Calculated properties

We ran LAK with a full core hole on r²SCAN geometries on an O atom (neighbours Zn at 1.98 Å (which has 4 O), In at 2.15 Å (6 O), In at 2.40 Å (6 O), In at 2.40 Å (5 O)) in amorphous InGaZnO4 of low density (5.53 g/cm³) (defect-free, quenched sample 6, 1 eV broadening, energy scale calibrated to ZnO's measured peak) (remark: not checked against measurements; a learned potential made the glass) and found that its peak absorption cross section at the oxygen K edge (1st peak out of 3) is 0.98 Mb, its O K-edge XANES peak height (absolute cross section, 2nd of 3 peaks) is 0.78 Mb and its σ_peak (O K-edge XAS, peak 3 of 3) is 0.46 Mb. We ran r²SCAN with half a core hole on an O atom (neighbours Ga at 1.92 Å (which has 4 O), Ga at 2.15 Å (5 O), In at 2.17 Å (5 O), In at 2.26 Å (6 O)) in amorphous In-Ga-Zn oxide (In:Ga:Zn = 2:3:1) (defect-free, quenched sample 7, 1 eV broadening, energy scale calibrated to ZnO's measured peak) (remark: not checked against measurements; a learned potential made the glass) and found that its peak absorption cross section at the oxygen K edge (1st peak out of 4) is 1.03 Mb, its O K-edge XANES peak height (absolute cross section, 2nd of 4 peaks) is 0.93 Mb, its σ_peak (O K-edge XAS, peak 3 of 4) is 1.01 Mb and its O K-edge absorption cross section at the 4th of 4 peaks is 0.50 Mb. When an O atom (neighbours Ga at 1.87 Å (which has 4 O), In at 2.18 Å (5 O), In at 2.26 Å (3 O), In at 2.34 Å (6 O); 2.45 Å from the defect) at an O vacancy (charge 0; the missing O was bonded to 2 In and 1 Ga; nearest metals In at 1.4 Å, Ga at 1.8 Å, In at 2.9 Å, In at 3.3 Å and Zn at 3.5 Å) in a-In–Ga–Zn–O with cation ratio In:Ga:Zn = 3:1:1 (1 eV broadening applied, energy calibrant: measured ZnO peak) is calculated with LAK with a full core hole on r²SCAN geometries (remark: not checked against measurements; a learned potential made the glass; includes a lasting rearrangement of the glass), the peak absorption cross section at the oxygen K edge (1st peak out of 5) is 1.03 Mb, the O K-edge XANES peak height (absolute cross section, 2nd of 5 peaks) is 0.61 Mb, the σ_peak (O K-edge XAS, peak 3 of 5) is 0.75 Mb, the O K-edge absorption cross section at the 4th of 5 peaks is 0.46 Mb and the O K-edge absorption cross section at the 5th of 5 peaks is 0.42 Mb. When an O atom (neighbours In at 2.12 Å (which has 6 O), In at 2.16 Å (6 O), In at 2.17 Å (6 O), In at 2.26 Å (5 O)) in a-In–Ga–Zn–O with cation ratio In:Ga:Zn = 4:1:1 (pristine, quenched model 5, 1 eV broadening, energies calibrated against the measured ZnO peak) is calculated with LAK with a full core hole on r²SCAN geometries (remark: not checked against measurements; a learned potential made the glass), the peak absorption cross section at the oxygen K edge (1st peak out of 2) is 0.79 Mb and the O K-edge XANES peak height (absolute cross section, 2nd of 2 peaks) is 1.01 Mb. When an O atom (neighbours Zn at 1.97 Å (which has 4 O), Zn at 2.01 Å (5 O), Zn at 2.01 Å (4 O), In at 2.21 Å (5 O)) in a-In-Zn-O (cation ratio In:Zn = 1:5) (pristine, quenched model 4, 1 eV broadening, energies calibrated against the measured ZnO peak) is calculated with r²SCAN with a full core hole (remark: not checked against measurements; a learned potential made the glass), the peak absorption cross section at the oxygen K edge (1st peak out of 3) is 0.84 Mb, the O K-edge XANES peak height (absolute cross section, 2nd of 3 peaks) is 0.87 Mb and the σ_peak (O K-edge XAS, peak 3 of 3) is 0.66 Mb. We ran r²SCAN with a full core hole on an O atom (neighbours Zn at 1.84 Å (which has 3 O), Zn at 1.89 Å (4 O), Zn at 1.94 Å (4 O); 2.89 Å from the defect) at an O vacancy (charge 0; the missing O was bonded to 1 Ga and 2 Zn; nearest metals Ga at 1.6 Å, Zn at 1.7 Å, Zn at 2.4 Å, Zn at 2.8 Å and Zn at 2.8 Å) in amorphous Ga-Zn oxide (Ga:Zn = 1:5) (1 eV broadening, energy scale calibrated to ZnO's measured peak) (remark: not checked against measurements; a learned potential made the glass) and found that its peak absorption cross section at the oxygen K edge (1st peak out of 2) is 0.75 Mb and its O K-edge XANES peak height (absolute cross section, 2nd of 2 peaks) is 0.92 Mb. We ran r²SCAN with half a core hole on an O atom (neighbours Ga at 1.81 Å (which has 4 O), In at 2.07 Å (6 O), In at 2.14 Å (6 O)) in amorphous In-Ga-Zn oxide (In:Ga:Zn = 3:1:2) (defect-free, quenched sample 6, 1 eV broadening, energy scale calibrated to ZnO's measured peak) (remark: not checked against measurements; a learned potential made the glass) and found that its peak absorption cross section at the oxygen K edge (1st peak out of 2) is 1.04 Mb and its O K-edge XANES peak height (absolute cross section, 2nd of 2 peaks) is 0.97 Mb. When an O atom (neighbours Ga at 1.88 Å (which has 4 O), Zn at 2.07 Å (4 O), In at 2.10 Å (4 O), Zn at 2.49 Å (5 O); 2.48 Å from the defect) at an O vacancy (charge +2; the missing O was bonded to 1 In, 1 Ga and 2 Zn; nearest metals In at 2.2 Å, Zn at 2.3 Å, Ga at 2.5 Å, Zn at 2.6 Å and In at 3.6 Å) in a-In–Ga–Zn–O with cation ratio In:Ga:Zn = 3:2:1 (1 eV broadening applied, energy calibrant: measured ZnO peak) is calculated with r²SCAN with half a core hole (remark: not checked against measurements; a learned potential made the glass; includes a lasting rearrangement of the glass), the peak absorption cross section at the oxygen K edge (1st peak out of 2) is 1.29 Mb and the O K-edge XANES peak height (absolute cross section, 2nd of 2 peaks) is 1.03 Mb. We ran LAK with a full core hole on r²SCAN geometries on an O atom (neighbours Ga at 1.86 Å (which has 4 O), Ga at 1.88 Å (4 O), Zn at 1.90 Å (4 O)) in a-In–Ga–Zn–O with cation ratio In:Ga:Zn = 1:3:6 (pristine, quenched model 5, 1 eV broadening, energies calibrated against the measured ZnO peak) (remark: not checked against measurements; a learned potential made the glass) and found that its peak absorption cross section at the oxygen K edge (1st peak out of 2) is 1.18 Mb and its O K-edge XANES peak height (absolute cross section, 2nd of 2 peaks) is 0.38 Mb. We ran LAK with a full core hole on r²SCAN geometries on an O atom (neighbours In at 2.07 Å (which has 5 O), In at 2.10 Å (5 O), In at 2.13 Å (5 O); 2.63 Å from the defect) at an O vacancy (charge 0; the missing O was bonded to 3 In and 1 Zn; nearest metals In at 1.6 Å, In at 2.1 Å, In at 2.4 Å, Zn at 2.7 Å and In at 3.7 Å) in amorphous In-Zn oxide (In:Zn = 2:1) (1 eV broadening, energy scale calibrated to ZnO's measured peak) (remark: not checked against measurements; a learned potential made the glass; it may ionize in a larger cell) and found that its peak absorption cross section at the oxygen K edge (1st peak out of 3) is 0.97 Mb, its O K-edge XANES peak height (absolute cross section, 2nd of 3 peaks) is 0.65 Mb and its σ_peak (O K-edge XAS, peak 3 of 3) is 0.41 Mb. When an O atom (neighbours Ga at 1.81 Å (which has 4 O), Zn at 1.88 Å (3 O), Zn at 1.96 Å (4 O)) in amorphous Ga-Zn oxide (Ga:Zn = 5:1) (defect-free, quenched sample 6, 1 eV broadening, energy scale calibrated to ZnO's measured peak) is calculated with LAK with a full core hole on r²SCAN geometries (remark: not checked against measurements; a learned potential made the glass), the peak absorption cross section at the oxygen K edge (1st peak out of 4) is 0.86 Mb, the O K-edge XANES peak height (absolute cross section, 2nd of 4 peaks) is 1.11 Mb, the σ_peak (O K-edge XAS, peak 3 of 4) is 0.69 Mb and the O K-edge absorption cross section at the 4th of 4 peaks is 0.37 Mb. We ran LAK with a full core hole on r²SCAN geometries on an O atom (of a hydroxyl; neighbours Ga at 1.87 Å (which has 4 O), Ga at 2.22 Å (5 O); H at 0.969 Å; 0.97 Å from the defect) at interstitial H (charge +1; as a hydroxyl; nearest metals Ga at 2.4 Å, Ga at 2.7 Å, Ga at 3.1 Å, Ga at 3.3 Å and Ga at 3.3 Å) in non-crystalline Ga2O3 (1 eV broadening applied, energy calibrant: measured ZnO peak) (remark: not checked against measurements; a learned potential made the glass) and found that its peak absorption cross section at the oxygen K edge (1st peak out of 4) is 1.55 Mb, its O K-edge XANES peak height (absolute cross section, 2nd of 4 peaks) is 0.73 Mb, its σ_peak (O K-edge XAS, peak 3 of 4) is 0.92 Mb and its O K-edge absorption cross section at the 4th of 4 peaks is 0.40 Mb. We ran r²SCAN with a full core hole on an O atom (neighbours Zn at 1.90 Å (which has 4 O), Zn at 2.01 Å (5 O), In at 2.10 Å (5 O)) in a-In-Zn-O (cation ratio In:Zn = 1:2) (pristine, quenched model 1, 1 eV broadening, energies calibrated against the measured ZnO peak) (remark: not checked against measurements; a learned potential made the glass) and found that its peak absorption cross section at the oxygen K edge (1st peak out of 4) is 1.04 Mb, its O K-edge XANES peak height (absolute cross section, 2nd of 4 peaks) is 0.60 Mb, its σ_peak (O K-edge XAS, peak 3 of 4) is 0.60 Mb and its O K-edge absorption cross section at the 4th of 4 peaks is 0.56 Mb. We ran LAK with a full core hole on r²SCAN geometries on an O atom (of a hydroxyl; neighbours Ga at 1.91 Å (which has 4 O), Ga at 1.95 Å (5 O); H at 1.016 Å; 1.02 Å from the defect) at interstitial H (charge +1; as a hydroxyl; nearest metals Ga at 2.3 Å, Ga at 2.5 Å, In at 2.7 Å, In at 3.1 Å and In at 3.3 Å) in a-In-Ga-O (cation ratio In:Ga = 2:1) (1 eV broadening applied, energy calibrant: measured ZnO peak) (remark: not checked against measurements; a learned potential made the glass; includes a lasting rearrangement of the glass) and found that its peak absorption cross section at the oxygen K edge (1st peak out of 2) is 0.74 Mb and its O K-edge XANES peak height (absolute cross section, 2nd of 2 peaks) is 1.45 Mb. When an O atom (neighbours Ga at 1.82 Å (which has 4 O), Ga at 1.93 Å (5 O), Zn at 2.01 Å (4 O); 1.91 Å from the defect) at an O vacancy (charge +2; the missing O was bonded to 2 Ga and 1 Zn; nearest metals Zn at 2.1 Å, Ga at 2.1 Å, Ga at 2.5 Å, Ga at 3.1 Å and Ga at 3.7 Å) in a-Ga-Zn-O (cation ratio Ga:Zn = 1:1) (1 eV broadening applied, energy calibrant: measured ZnO peak) is calculated with r²SCAN with a full core hole (remark: not checked against measurements; a learned potential made the glass; includes a lasting rearrangement of the glass), the peak absorption cross section at the oxygen K edge (1st peak out of 3) is 1.19 Mb, the O K-edge XANES peak height (absolute cross section, 2nd of 3 peaks) is 0.45 Mb and the σ_peak (O K-edge XAS, peak 3 of 3) is 0.50 Mb. When an O atom (neighbours In at 2.08 Å (which has 5 O), In at 2.12 Å (5 O), In at 2.12 Å (6 O); 2.32 Å from the defect) at an O vacancy (charge +2; the missing O was bonded to 3 In and 1 Ga; nearest metals In at 2.4 Å, In at 2.5 Å, In at 2.5 Å, Ga at 2.5 Å and Ga at 3.2 Å) in a-In–Ga–Zn–O with cation ratio In:Ga:Zn = 1:4:1 (1 eV broadening applied, energy calibrant: measured ZnO peak) is calculated with r²SCAN with a full core hole (remark: not checked against measurements; a learned potential made the glass; includes a lasting rearrangement of the glass), the peak absorption cross section at the oxygen K edge (1st peak out of 2) is 1.41 Mb and the O K-edge XANES peak height (absolute cross section, 2nd of 2 peaks) is 0.72 Mb. We ran r²SCAN with half a core hole on an O atom (neighbours Ga at 1.87 Å (which has 4 O), In at 2.13 Å (6 O), In at 2.16 Å (5 O)) in amorphous In-Ga-Zn oxide (In:Ga:Zn = 4:2:3) (defect-free, quenched sample 6, 1 eV broadening, energy scale calibrated to ZnO's measured peak) (remark: not checked against measurements; a learned potential made the glass) and found that its peak absorption cross section at the oxygen K edge (1st peak out of 6) is 0.90 Mb, its O K-edge XANES peak height (absolute cross section, 2nd of 6 peaks) is 0.86 Mb, its σ_peak (O K-edge XAS, peak 3 of 6) is 0.89 Mb, its O K-edge absorption cross section at the 4th of 6 peaks is 0.77 Mb, its O K-edge absorption cross section at the 5th of 6 peaks is 0.51 Mb and its O K-edge absorption cross section at the 6th of 6 peaks is 0.54 Mb. When an O atom (of a hydroxyl; neighbours In at 2.16 Å (which has 5 O), In at 2.24 Å (6 O), In at 2.30 Å (6 O); H at 1.020 Å; 1.02 Å from the defect) at interstitial H (charge +1; as a hydroxyl; nearest metals In at 2.3 Å, In at 2.6 Å, In at 2.7 Å, In at 2.7 Å and Ga at 3.0 Å) in a-In–Ga–Zn–O with cation ratio In:Ga:Zn = 2:2:1 (1 eV broadening applied, energy calibrant: measured ZnO peak) is calculated with LAK with a full core hole on r²SCAN geometries (remark: not checked against measurements; a learned potential made the glass; includes a lasting rearrangement of the glass), the peak absorption cross section at the oxygen K edge (1st peak out of 3) is 1.04 Mb, the O K-edge XANES peak height (absolute cross section, 2nd of 3 peaks) is 1.21 Mb and the σ_peak (O K-edge XAS, peak 3 of 3) is 0.40 Mb. When an O atom (neighbours Ga at 1.83 Å (which has 4 O), Ga at 1.87 Å (4 O), Zn at 2.03 Å (4 O)) in a-Ga-Zn-O (cation ratio Ga:Zn = 1:2) (pristine, quenched model 6, 1 eV broadening, energies calibrated against the measured ZnO peak) is calculated with LAK with a full core hole on r²SCAN geometries (remark: not checked against measurements; a learned potential made the glass), the peak absorption cross section at the oxygen K edge (1st peak out of 2) is 1.36 Mb and the O K-edge XANES peak height (absolute cross section, 2nd of 2 peaks) is 0.41 Mb. When an O atom (neighbours In at 2.12 Å (which has 5 O), In at 2.14 Å (6 O), In at 2.22 Å (5 O), In at 2.28 Å (6 O)) in non-crystalline In2O3 (pristine, quenched model 7, 1 eV broadening, energies calibrated against the measured ZnO peak) is calculated with LAK with a full core hole on r²SCAN geometries (remark: not checked against measurements; a learned potential made the glass), the peak absorption cross section at the oxygen K edge (1st peak out of 2) is 1.30 Mb and the O K-edge XANES peak height (absolute cross section, 2nd of 2 peaks) is 0.77 Mb. We ran LAK with a full core hole on r²SCAN geometries on an O atom (neighbours Ga at 1.84 Å (which has 4 O), Ga at 1.87 Å (5 O), Ga at 1.89 Å (6 O)) in amorphous In-Ga oxide (In:Ga = 1:2) (defect-free, quenched sample 6, 1 eV broadening, energy scale calibrated to ZnO's measured peak) (remark: not checked against measurements; a learned potential made the glass) and found that its peak absorption cross section at the oxygen K edge (1st peak out of 2) is 1.40 Mb and its O K-edge XANES peak height (absolute cross section, 2nd of 2 peaks) is 0.98 Mb. We ran LAK with a full core hole on r²SCAN geometries on an O atom (neighbours Ga at 2.09 Å (which has 5 O), In at 2.13 Å (5 O), In at 2.25 Å (5 O), In at 2.51 Å (6 O)) in a-In-Ga-O (cation ratio In:Ga = 1:1) (pristine, quenched model 8, 1 eV broadening, energies calibrated against the measured ZnO peak) (remark: not checked against measurements; a learned potential made the glass) and found that its peak absorption cross section at the oxygen K edge (1st peak out of 2) is 0.99 Mb and its O K-edge XANES peak height (absolute cross section, 2nd of 2 peaks) is 0.61 Mb. We ran r²SCAN with half a core hole on an O atom (neighbours Ga at 1.85 Å (which has 4 O), Ga at 1.85 Å (4 O), Ga at 1.97 Å (5 O); 2.5 Å from the defect) at an O vacancy (charge 0; the missing O was bonded to 3 Ga; nearest metals Ga at 1.5 Å, Ga at 2.0 Å, Ga at 2.1 Å, In at 3.5 Å and Ga at 3.7 Å) in a-In-Ga-O (cation ratio In:Ga = 1:5) (1 eV broadening applied, energy calibrant: measured ZnO peak) (remark: not checked against measurements; a learned potential made the glass) and found that its peak absorption cross section at the oxygen K edge (1st peak out of 3) is 0.97 Mb, its O K-edge XANES peak height (absolute cross section, 2nd of 3 peaks) is 0.84 Mb and its σ_peak (O K-edge XAS, peak 3 of 3) is 0.97 Mb. We ran r²SCAN with a full core hole on an O atom (of a hydroxyl; neighbours Ga at 1.87 Å (which has 5 O), Ga at 1.98 Å (5 O); H at 0.980 Å; 0.98 Å from the defect) at interstitial H (charge +1; as a hydroxyl; nearest metals Ga at 2.4 Å, Zn at 2.5 Å, Ga at 2.6 Å, Ga at 3.0 Å and Ga at 3.1 Å) in a-Ga-Zn-O (cation ratio Ga:Zn = 2:1) (1 eV broadening applied, energy calibrant: measured ZnO peak) (remark: not checked against measurements; a learned potential made the glass) and found that its peak absorption cross section at the oxygen K edge (1st peak out of 4) is 0.94 Mb, its O K-edge XANES peak height (absolute cross section, 2nd of 4 peaks) is 0.94 Mb, its σ_peak (O K-edge XAS, peak 3 of 4) is 1.57 Mb and its O K-edge absorption cross section at the 4th of 4 peaks is 0.47 Mb. We ran r²SCAN with half a core hole on an O atom (neighbours Ga at 1.97 Å (which has 5 O), Zn at 2.04 Å (4 O), In at 2.09 Å (5 O), In at 2.33 Å (7 O)) in a-In–Ga–Zn–O with cation ratio In:Ga:Zn = 5:1:3 (pristine, quenched model 5, 1 eV broadening, energies calibrated against the measured ZnO peak) (remark: not checked against measurements; a learned potential made the glass) and found that its peak absorption cross section at the oxygen K edge (1st peak out of 3) is 1.07 Mb, its O K-edge XANES peak height (absolute cross section, 2nd of 3 peaks) is 0.78 Mb and its σ_peak (O K-edge XAS, peak 3 of 3) is 0.85 Mb. When an O atom (neighbours Ga at 1.84 Å (which has 4 O), Zn at 1.91 Å (4 O), In at 2.15 Å (5 O)) in a-In–Ga–Zn–O with cation ratio In:Ga:Zn = 1:2:1 (pristine, quenched model 6, 1 eV broadening, energies calibrated against the measured ZnO peak) is calculated with r²SCAN with a full core hole (remark: not checked against measurements; a learned potential made the glass), the peak absorption cross section at the oxygen K edge (1st peak out of 4) is 0.96 Mb, the O K-edge XANES peak height (absolute cross section, 2nd of 4 peaks) is 0.99 Mb, the σ_peak (O K-edge XAS, peak 3 of 4) is 0.43 Mb and the O K-edge absorption cross section at the 4th of 4 peaks is 0.37 Mb. We ran r²SCAN with half a core hole on an O atom (of a hydroxyl; neighbours In at 2.26 Å (which has 5 O), In at 2.27 Å (6 O), In at 2.37 Å (6 O); H at 0.978 Å; 0.98 Å from the defect) at interstitial H (charge +1; as a hydroxyl; nearest metals In at 2.6 Å, In at 2.7 Å, In at 2.7 Å, In at 2.8 Å and In at 2.9 Å) in a-In-Zn-O (cation ratio In:Zn = 1:1) (1 eV broadening applied, energy calibrant: measured ZnO peak) (remark: not checked against measurements; a learned potential made the glass) and found that its peak absorption cross section at the oxygen K edge (1st peak out of 2) is 1.01 Mb and its O K-edge XANES peak height (absolute cross section, 2nd of 2 peaks) is 1.19 Mb.